Relaxed structures from a DFT study of O2 adsorbed on Ir(211) precovered with 1.6 (EtCp) per nm²

They can include metastable forms and reference structures, such as a clean host or a free molecule. Learned potentials proposed many of the starting structures, and made any amorphous part.

A slab (C21H27Ir120O2), relaxed in rev-vdW-DF2 with the first 60 atoms held:
170
Lattice="13.643 0 0 -2.7286 13.3674 0 0 0 25" pbc="T T F"
Ir 6.822 0 6
Ir -0.273 1.337 6
Ir 6.276 2.674 6
Ir -0.819 4.01 6
Ir 5.73 5.347 6
Ir -1.364 6.684 6
Ir 5.184 8.02 6
Ir -1.91 9.357 6
Ir 4.639 10.694 6
Ir -2.456 12.031 6
Ir 2.183 0.446 6.788
Ir 8.732 1.782 6.788
Ir 1.637 3.119 6.788
Ir 8.186 4.456 6.788
Ir 1.091 5.792 6.788
Ir 7.64 7.129 6.788
Ir 0.546 8.466 6.788
Ir 7.094 9.803 6.788
Ir 0 11.139 6.788
Ir 6.549 12.476 6.788
Ir 11.187 0.891 7.575
Ir 4.093 2.228 7.575
Ir 10.642 3.565 7.575
Ir 3.547 4.901 7.575
Ir 10.096 6.238 7.575
Ir 3.002 7.575 7.575
Ir 9.55 8.912 7.575
Ir 2.456 10.248 7.575
Ir 9.004 11.585 7.575
Ir 1.91 12.922 7.575
Ir 0 0 8.363
Ir 6.549 1.337 8.363
Ir -0.546 2.674 8.363
Ir 6.003 4.01 8.363
Ir -1.091 5.347 8.363
Ir 5.457 6.684 8.363
Ir -1.637 8.02 8.363
Ir 4.912 9.357 8.363
Ir -2.183 10.694 8.363
Ir 4.366 12.031 8.363
Ir 9.004 0.446 9.151
Ir 1.91 1.782 9.151
Ir 8.459 3.119 9.151
Ir 1.364 4.456 9.151
Ir 7.913 5.792 9.151
Ir 0.819 7.129 9.151
Ir 7.367 8.466 9.151
Ir 0.273 9.803 9.151
Ir 6.822 11.139 9.151
Ir -0.273 12.476 9.151
Ir 4.366 0.891 9.938
Ir 10.914 2.228 9.938
Ir 3.82 3.565 9.938
Ir 10.369 4.901 9.938
Ir 3.274 6.238 9.938
Ir 9.823 7.575 9.938
Ir 2.729 8.912 9.938
Ir 9.277 10.248 9.938
Ir 2.183 11.585 9.938
Ir 8.732 12.922 9.938
Ir 6.795 -0.001 10.715
Ir 13.343 1.338 10.731
Ir 6.256 2.666 10.716
Ir 12.805 4.002 10.722
Ir 5.704 5.342 10.718
Ir 12.256 6.676 10.728
Ir 5.153 8.008 10.714
Ir 11.706 9.36 10.715
Ir 4.6 10.69 10.722
Ir 11.163 12.024 10.719
Ir 2.158 0.447 11.447
Ir 7.623 7.119 11.446
Ir 8.711 1.772 11.478
Ir 1.613 3.13 11.47
Ir 8.172 4.445 11.454
Ir 1.071 5.782 11.482
Ir 0.525 8.459 11.465
Ir 7.051 9.798 11.465
Ir -0.02 11.131 11.452
Ir 6.511 12.482 11.487
Ir 11.184 0.898 12.283
Ir 4.1 2.243 12.272
Ir 10.652 3.568 12.329
Ir 3.544 4.903 12.27
Ir 10.108 6.238 12.297
Ir 3.01 7.58 12.311
Ir 9.558 8.895 12.278
Ir 2.47 10.242 12.332
Ir 9.011 11.6 12.274
Ir 1.919 12.899 12.285
Ir 6.553 1.345 13.13
Ir -0.543 2.67 13.14
Ir 6.003 4.016 13.122
Ir -1.087 5.343 13.104
Ir 5.469 6.685 13.128
Ir -1.636 8.037 13.098
Ir 4.906 9.341 13.11
Ir 4.363 12.032 13.101
Ir 10.913 13.362 13.119
Ir -2.172 10.695 13.15
Ir 1.873 1.743 13.746
Ir 7.859 5.792 13.749
Ir 8.424 3.139 13.763
Ir 0.787 7.155 13.777
Ir 7.348 8.461 13.771
Ir 0.277 9.817 13.783
Ir 6.803 11.099 13.76
Ir -0.304 12.474 13.772
Ir 8.95 0.428 13.897
Ir 1.294 4.441 13.913
Ir 4.274 0.901 14.482
Ir 3.735 3.503 14.545
Ir 3.222 6.194 14.531
Ir 9.183 10.224 14.489
Ir 10.826 2.214 14.568
Ir 10.309 4.923 14.59
Ir 9.736 7.604 14.605
Ir 2.681 8.873 14.647
Ir 2.098 11.647 14.615
Ir 8.65 12.86 14.554
H -0.309 7.082 15.83
C 9.116 0.429 16.074
C 1.534 4.497 16.096
H 6.644 3.622 16.202
H -2.126 13.316 16.201
O 2.531 11.995 16.278
C 9.746 1.755 16.375
C 2.579 3.458 16.367
C 2.241 5.79 16.386
O 3.037 8.901 16.358
C 7.477 12.809 16.366
H 8.11 0.222 16.462
H 0.53 4.34 16.513
C 9.092 6.815 16.55
H -1.067 9.394 16.454
C 9.549 5.395 16.552
C 10.997 5.423 16.605
C 3.634 5.535 16.634
C 11.44 0.121 16.683
C 11.147 1.574 16.659
H 2.315 2.449 16.69
H 9.15 2.591 16.737
C 3.85 4.072 16.672
C 11.419 6.814 16.673
C 10.257 7.652 16.72
H 7.249 11.796 16.706
H 1.739 6.678 16.763
H 8.083 7.109 16.835
C -0.828 7.265 16.821
H 8.929 4.608 16.977
H 11.634 4.618 16.974
H 4.308 6.25 17.108
H 10.264 8.677 17.089
C 0.292 0.143 17.239
H 11.77 2.288 17.201
C 6.34 3.897 17.226
C -0.634 8.723 17.216
H 6.424 4.992 17.314
H 0.435 8.965 17.298
H 0.29 1.236 17.387
H 4.854 2.327 17.378
H 9.856 11.819 17.355
C 4.918 3.421 17.51
H -0.315 6.58 17.52
C 9.828 12.91 17.513
H 7.042 3.442 17.942
H -1.68 13.08 17.912
H -1.112 8.944 18.184
H 4.671 3.625 18.571
H 9.564 13.069 18.578

A slab (C21H27Ir120O2), relaxed in rev-vdW-DF2 with the first 60 atoms held:
170
Lattice="13.643 0 0 -2.7286 13.3674 0 0 0 25" pbc="T T F"
Ir 6.822 0 6
Ir -0.273 1.337 6
Ir 6.276 2.674 6
Ir -0.819 4.01 6
Ir 5.73 5.347 6
Ir -1.364 6.684 6
Ir 5.184 8.02 6
Ir -1.91 9.357 6
Ir 4.639 10.694 6
Ir -2.456 12.031 6
Ir 2.183 0.446 6.788
Ir 8.732 1.782 6.788
Ir 1.637 3.119 6.788
Ir 8.186 4.456 6.788
Ir 1.091 5.792 6.788
Ir 7.64 7.129 6.788
Ir 0.546 8.466 6.788
Ir 7.094 9.803 6.788
Ir 0 11.139 6.788
Ir 6.549 12.476 6.788
Ir 11.187 0.891 7.575
Ir 4.093 2.228 7.575
Ir 10.642 3.565 7.575
Ir 3.547 4.901 7.575
Ir 10.096 6.238 7.575
Ir 3.002 7.575 7.575
Ir 9.55 8.912 7.575
Ir 2.456 10.248 7.575
Ir 9.004 11.585 7.575
Ir 1.91 12.922 7.575
Ir 0 0 8.363
Ir 6.549 1.337 8.363
Ir -0.546 2.674 8.363
Ir 6.003 4.01 8.363
Ir -1.091 5.347 8.363
Ir 5.457 6.684 8.363
Ir -1.637 8.02 8.363
Ir 4.912 9.357 8.363
Ir -2.183 10.694 8.363
Ir 4.366 12.031 8.363
Ir 9.004 0.446 9.151
Ir 1.91 1.782 9.151
Ir 8.459 3.119 9.151
Ir 1.364 4.456 9.151
Ir 7.913 5.792 9.151
Ir 0.819 7.129 9.151
Ir 7.367 8.466 9.151
Ir 0.273 9.803 9.151
Ir 6.822 11.139 9.151
Ir -0.273 12.476 9.151
Ir 4.366 0.891 9.938
Ir 10.914 2.228 9.938
Ir 3.82 3.565 9.938
Ir 10.369 4.901 9.938
Ir 3.274 6.238 9.938
Ir 9.823 7.575 9.938
Ir 2.729 8.912 9.938
Ir 9.277 10.248 9.938
Ir 2.183 11.585 9.938
Ir 8.732 12.922 9.938
Ir 6.788 0.001 10.714
Ir 13.34 1.334 10.726
Ir 6.252 2.668 10.712
Ir 12.802 4.01 10.72
Ir 5.704 5.345 10.717
Ir 12.257 6.672 10.718
Ir 5.156 8.01 10.718
Ir 11.707 9.353 10.722
Ir 4.602 10.685 10.721
Ir 11.158 12.025 10.714
Ir 8.162 4.455 11.45
Ir 2.156 0.449 11.45
Ir 8.705 1.78 11.453
Ir 1.607 3.128 11.472
Ir 1.071 5.782 11.477
Ir 7.62 7.127 11.452
Ir 0.528 8.46 11.461
Ir 7.059 9.795 11.468
Ir -0.021 11.128 11.46
Ir 6.517 12.464 11.466
Ir 11.186 0.884 12.286
Ir 4.099 2.248 12.275
Ir 10.646 3.552 12.285
Ir 3.548 4.905 12.272
Ir 10.098 6.255 12.283
Ir 3.012 7.586 12.31
Ir 9.554 8.919 12.298
Ir 2.473 10.243 12.331
Ir 9.008 11.583 12.33
Ir 1.917 12.897 12.283
Ir 6.554 1.35 13.14
Ir 13.092 2.674 13.109
Ir 6.008 4.02 13.114
Ir 12.548 5.35 13.142
Ir 5.473 6.677 13.133
Ir -1.631 8.019 13.094
Ir 4.909 9.352 13.12
Ir -2.17 10.699 13.101
Ir 4.372 12.027 13.114
Ir -2.726 13.355 13.115
Ir 1.872 1.743 13.749
Ir 8.948 0.444 13.753
Ir 8.429 3.123 13.776
Ir 7.897 5.788 13.775
Ir 0.788 7.152 13.761
Ir 7.326 8.45 13.762
Ir 0.273 9.809 13.797
Ir 6.812 11.134 13.788
Ir -0.304 12.481 13.773
Ir 1.29 4.436 13.898
Ir 4.276 0.907 14.482
Ir 10.265 4.884 14.497
Ir 3.202 6.197 14.529
Ir 10.851 2.24 14.568
Ir 3.729 3.514 14.551
Ir 9.78 7.532 14.59
Ir 2.682 8.873 14.649
Ir 9.226 10.218 14.6
Ir 2.099 11.655 14.608
Ir 8.675 12.934 14.578
H -0.696 9.462 15.722
C 1.499 4.484 16.079
H 6.639 3.822 16.173
O 2.447 12.016 16.295
C 12.271 0.409 16.385
H 7.95 0.706 16.378
C 11.949 1.862 16.39
C 2.584 3.49 16.375
C 2.145 5.807 16.361
O 3.037 8.924 16.361
H 0.499 4.307 16.495
H 13.284 0.042 16.553
H 12.705 2.624 16.578
C 3.545 5.618 16.637
C 10.496 7.861 16.641
C 9.054 7.994 16.575
C 8.745 9.454 16.575
C 10.013 10.155 16.644
H 5.823 11.627 16.601
C 10.545 1.987 16.739
H 2.357 2.48 16.724
C 3.825 4.164 16.68
H 1.578 6.676 16.699
C 11.077 9.182 16.666
H -1.143 11.661 16.733
C -1.135 9.488 16.783
C 8.326 13.074 16.755
C 9.998 0.663 16.905
H 11.039 6.977 16.976
H 8.351 7.252 16.955
H 7.799 9.838 16.96
H 10.164 11.168 17.01
H 10.061 2.879 17.134
H 4.177 6.36 17.128
C 8.579 0.344 17.221
C 6.333 4.116 17.189
H 6.365 5.216 17.235
H 8.256 12.068 17.161
H -0.607 8.658 17.283
H 4.923 2.481 17.399
C -0.782 10.845 17.382
C 4.938 3.579 17.509
H 0.308 10.955 17.46
C 5.557 12.237 17.482
H 4.485 12.083 17.659
H 7.072 3.723 17.903
H 8.266 0.973 18.077
H -1.223 10.971 18.383
H 6.116 11.861 18.352
H 4.698 3.793 18.57

A slab (C21H27Ir120O2), relaxed in rev-vdW-DF2 with the first 60 atoms held:
170
Lattice="13.643 0 0 -2.7286 13.3674 0 0 0 25" pbc="T T F"
Ir 6.822 0 6
Ir -0.273 1.337 6
Ir 6.276 2.674 6
Ir -0.819 4.01 6
Ir 5.73 5.347 6
Ir -1.364 6.684 6
Ir 5.184 8.02 6
Ir -1.91 9.357 6
Ir 4.639 10.694 6
Ir -2.456 12.031 6
Ir 2.183 0.446 6.788
Ir 8.732 1.782 6.788
Ir 1.637 3.119 6.788
Ir 8.186 4.456 6.788
Ir 1.091 5.792 6.788
Ir 7.64 7.129 6.788
Ir 0.546 8.466 6.788
Ir 7.094 9.803 6.788
Ir 0 11.139 6.788
Ir 6.549 12.476 6.788
Ir 11.187 0.891 7.575
Ir 4.093 2.228 7.575
Ir 10.642 3.565 7.575
Ir 3.547 4.901 7.575
Ir 10.096 6.238 7.575
Ir 3.002 7.575 7.575
Ir 9.55 8.912 7.575
Ir 2.456 10.248 7.575
Ir 9.004 11.585 7.575
Ir 1.91 12.922 7.575
Ir 0 0 8.363
Ir 6.549 1.337 8.363
Ir -0.546 2.674 8.363
Ir 6.003 4.01 8.363
Ir -1.091 5.347 8.363
Ir 5.457 6.684 8.363
Ir -1.637 8.02 8.363
Ir 4.912 9.357 8.363
Ir -2.183 10.694 8.363
Ir 4.366 12.031 8.363
Ir 9.004 0.446 9.151
Ir 1.91 1.782 9.151
Ir 8.459 3.119 9.151
Ir 1.364 4.456 9.151
Ir 7.913 5.792 9.151
Ir 0.819 7.129 9.151
Ir 7.367 8.466 9.151
Ir 0.273 9.803 9.151
Ir 6.822 11.139 9.151
Ir -0.273 12.476 9.151
Ir 4.366 0.891 9.938
Ir 10.914 2.228 9.938
Ir 3.82 3.565 9.938
Ir 10.369 4.901 9.938
Ir 3.274 6.238 9.938
Ir 9.823 7.575 9.938
Ir 2.729 8.912 9.938
Ir 9.277 10.248 9.938
Ir 2.183 11.585 9.938
Ir 8.732 12.922 9.938
Ir 13.35 1.336 10.721
Ir 6.247 2.673 10.723
Ir 12.801 4.002 10.722
Ir 5.711 5.337 10.715
Ir 12.251 6.682 10.724
Ir 5.164 8.01 10.713
Ir 11.707 9.351 10.724
Ir 4.604 10.69 10.712
Ir 11.161 12.027 10.729
Ir 4.06 13.363 10.715
Ir 8.704 1.784 11.447
Ir 1.069 5.779 11.447
Ir 0.526 8.466 11.449
Ir 2.164 0.448 11.483
Ir 1.616 3.102 11.477
Ir 8.164 4.461 11.473
Ir 7.611 7.114 11.485
Ir 7.067 9.785 11.46
Ir -0.022 11.142 11.46
Ir 6.514 12.47 11.461
Ir 3.002 7.573 12.243
Ir 11.194 0.876 12.281
Ir 4.091 2.231 12.28
Ir 10.649 3.581 12.275
Ir 3.563 4.895 12.295
Ir 10.09 6.248 12.283
Ir 9.559 8.916 12.326
Ir 2.457 10.263 12.312
Ir 9.011 11.581 12.285
Ir 1.923 12.922 12.319
Ir 0.006 0.003 13.107
Ir 6.55 1.335 13.118
Ir -0.548 2.681 13.138
Ir 6.009 4.004 13.121
Ir 12.548 5.349 13.129
Ir 5.448 6.666 13.107
Ir -1.631 8.027 13.146
Ir 4.905 9.36 13.112
Ir -2.166 10.682 13.125
Ir 4.369 12.037 13.112
Ir 0.734 7.115 13.748
Ir 8.981 0.447 13.777
Ir 8.433 3.073 13.754
Ir 1.341 4.503 13.755
Ir 7.33 8.491 13.767
Ir 0.285 9.785 13.785
Ir 6.77 11.131 13.754
Ir -0.279 12.443 13.77
Ir 1.843 1.766 13.903
Ir 7.857 5.757 13.894
Ir 10.819 2.208 14.491
Ir 3.727 3.586 14.548
Ir 4.287 0.898 14.556
Ir 10.295 4.839 14.555
Ir 3.205 6.229 14.584
Ir 9.72 7.554 14.565
Ir 2.679 8.838 14.568
Ir 9.222 10.271 14.583
Ir 2.124 11.536 14.627
Ir 8.687 12.94 14.563
O 3.159 7.573 15.959
C 2.039 1.83 16.081
C 8.03 5.723 16.066
H 7.183 1.543 16.215
H -0.465 5.313 16.178
O 2.657 11.512 16.304
C 9.866 12.587 16.349
C 3.162 0.88 16.388
C 2.626 3.18 16.361
C 9.155 4.781 16.376
C 8.604 7.072 16.353
H 6.078 9.355 16.421
C 10.118 11.121 16.368
H 1.045 1.621 16.497
H 7.029 5.492 16.453
H 11.109 10.703 16.548
H 10.663 13.318 16.475
H 5.81 11.878 16.574
C 4.369 1.611 16.699
C 4.028 3.05 16.659
H 8.971 3.766 16.734
H 2.009 4.021 16.68
C 10.358 5.515 16.689
C 10.008 6.956 16.658
H 7.952 7.881 16.675
C 8.487 12.792 16.747
C 8.87 10.487 16.753
H 0.251 13.233 16.752
C 7.866 11.507 16.921
H 10.79 0.349 17.139
C 6.857 1.755 17.246
H 4.621 3.803 17.179
C -0.778 5.592 17.196
H -0.792 6.692 17.243
H 10.597 7.699 17.2
H 8.784 9.506 17.214
C 6.435 11.315 17.295
H 5.584 0.004 17.405
H 6.808 2.85 17.362
H 11.536 3.891 17.411
C 5.946 9.873 17.385
C 5.509 1.095 17.533
C 11.498 4.988 17.52
H 4.872 9.85 17.615
H 7.627 1.378 17.938
H -0.018 5.237 17.909
H 6.477 9.308 18.167
H 6.275 11.837 18.26
H 5.234 1.274 18.592
H 11.249 5.193 18.581

A slab (C21H27Ir120O2, net moment 1.8 μB), relaxed in rev-vdW-DF2 with the first 60 atoms held:
170
Lattice="13.643 0 0 -2.7286 13.3674 0 0 0 25" pbc="T T F"
Ir 6.822 0 6
Ir -0.273 1.337 6
Ir 6.276 2.674 6
Ir -0.819 4.01 6
Ir 5.73 5.347 6
Ir -1.364 6.684 6
Ir 5.184 8.02 6
Ir -1.91 9.357 6
Ir 4.639 10.694 6
Ir -2.456 12.031 6
Ir 2.183 0.446 6.788
Ir 8.732 1.782 6.788
Ir 1.637 3.119 6.788
Ir 8.186 4.456 6.788
Ir 1.091 5.792 6.788
Ir 7.64 7.129 6.788
Ir 0.546 8.466 6.788
Ir 7.094 9.803 6.788
Ir 0 11.139 6.788
Ir 6.549 12.476 6.788
Ir 11.187 0.891 7.575
Ir 4.093 2.228 7.575
Ir 10.642 3.565 7.575
Ir 3.547 4.901 7.575
Ir 10.096 6.238 7.575
Ir 3.002 7.575 7.575
Ir 9.55 8.912 7.575
Ir 2.456 10.248 7.575
Ir 9.004 11.585 7.575
Ir 1.91 12.922 7.575
Ir 0 0 8.363
Ir 6.549 1.337 8.363
Ir -0.546 2.674 8.363
Ir 6.003 4.01 8.363
Ir -1.091 5.347 8.363
Ir 5.457 6.684 8.363
Ir -1.637 8.02 8.363
Ir 4.912 9.357 8.363
Ir -2.183 10.694 8.363
Ir 4.366 12.031 8.363
Ir 9.004 0.446 9.151
Ir 1.91 1.782 9.151
Ir 8.459 3.119 9.151
Ir 1.364 4.456 9.151
Ir 7.913 5.792 9.151
Ir 0.819 7.129 9.151
Ir 7.367 8.466 9.151
Ir 0.273 9.803 9.151
Ir 6.822 11.139 9.151
Ir -0.273 12.476 9.151
Ir 4.366 0.891 9.938
Ir 10.914 2.228 9.938
Ir 3.82 3.565 9.938
Ir 10.369 4.901 9.938
Ir 3.274 6.238 9.938
Ir 9.823 7.575 9.938
Ir 2.729 8.912 9.938
Ir 9.277 10.248 9.938
Ir 2.183 11.585 9.938
Ir 8.732 12.922 9.938
Ir 6.791 0.002 10.711
Ir 13.344 1.337 10.721
Ir 6.249 2.668 10.718
Ir 12.806 4.007 10.72
Ir 5.703 5.349 10.731
Ir 12.259 6.675 10.723
Ir 5.163 8.011 10.723
Ir 11.707 9.352 10.724
Ir 4.612 10.681 10.727
Ir 11.161 12.024 10.72
Ir 8.696 1.776 11.448
Ir -0.02 11.13 11.445
Ir 2.149 0.444 11.453
Ir 1.608 3.126 11.477
Ir 8.155 4.458 11.451
Ir 1.072 5.781 11.479
Ir 7.617 7.136 11.477
Ir 0.532 8.454 11.453
Ir 7.069 9.786 11.483
Ir 6.514 12.459 11.461
Ir 11.192 0.879 12.251
Ir 4.097 2.244 12.275
Ir 10.645 3.576 12.253
Ir 3.548 4.909 12.288
Ir 10.102 6.257 12.28
Ir 3.012 7.576 12.331
Ir 9.55 8.909 12.284
Ir 2.462 10.245 12.299
Ir 9.015 11.56 12.284
Ir 1.912 12.903 12.279
Ir 6.541 1.339 13.145
Ir 13.084 2.672 13.139
Ir 6 4.008 13.124
Ir 12.546 5.352 13.141
Ir 5.467 6.683 13.14
Ir -1.639 8.024 13.13
Ir 4.913 9.349 13.108
Ir -2.181 10.693 13.134
Ir 4.355 12.044 13.094
Ir 10.902 13.354 13.136
Ir 0.215 9.8 13.747
Ir 8.977 0.453 13.776
Ir 1.871 1.741 13.755
Ir 8.434 3.101 13.777
Ir 7.897 5.747 13.76
Ir 0.782 7.149 13.764
Ir 6.785 11.169 13.78
Ir -0.306 12.473 13.767
Ir 1.304 4.437 13.895
Ir 7.318 8.468 13.915
Ir 4.258 0.866 14.487
Ir 10.815 2.207 14.495
Ir 10.283 4.832 14.498
Ir 8.628 12.95 14.497
Ir 3.731 3.498 14.555
Ir 3.186 6.222 14.568
Ir 9.746 7.508 14.555
Ir 2.661 8.93 14.591
Ir 9.21 10.272 14.562
Ir 2.086 11.611 14.601
H 5.683 11.033 15.829
C 1.478 4.448 16.074
C 7.536 8.527 16.093
H 6.604 3.815 16.183
H -1.01 7.601 16.226
C 2.56 3.452 16.367
C 2.119 5.769 16.379
C 8.568 7.48 16.369
C 8.245 9.817 16.407
H 0.471 4.253 16.463
H 6.528 8.372 16.497
C 1.878 9.404 16.549
C 1.445 10.831 16.546
H 4.963 13.345 16.492
C 3.325 9.403 16.621
C 9.638 9.547 16.645
H 2.326 2.44 16.703
C 3.799 4.122 16.686
C 3.518 5.576 16.662
H 8.291 6.478 16.7
H 1.53 6.608 16.747
C 9.845 8.083 16.675
C 3.771 10.784 16.682
C 2.625 11.647 16.714
H 7.732 10.681 16.825
H 0.442 11.14 16.837
C 5.175 11.206 16.827
H 1.239 8.624 16.958
H 3.944 8.589 16.998
H 10.323 10.241 17.136
H 2.65 12.672 17.081
C 6.302 4.082 17.207
H 4.15 6.285 17.201
C -1.315 7.886 17.247
C 5.393 12.656 17.238
H 6.328 5.179 17.291
H -1.219 8.98 17.328
H 6.468 12.883 17.302
H 4.898 2.438 17.397
H 10.823 6.335 17.402
C 4.909 3.535 17.518
C 10.899 7.428 17.527
H 5.677 10.501 17.513
H 7.046 3.673 17.907
H -0.62 7.429 17.969
H 4.938 12.871 18.218
H 4.663 3.741 18.579
H 10.645 7.643 18.584
O 5.637 7.807 18.81
O 6.675 7.275 19.235
